Simulation summary

Calculations on Sr2PdIrO6 in C2/m with r2SCAN yield an electron m* at 27° relative to the a–b plane normal of 2.8 m_0, an electron effective mass along [010] of 3.3 m_0 and a me* (6° from [10−1]) of 9.0 m_0.
With r2SCAN, we obtain for Ni2AuZn8 in #12 a cell volume per atom of 13.4 Å³ per atom.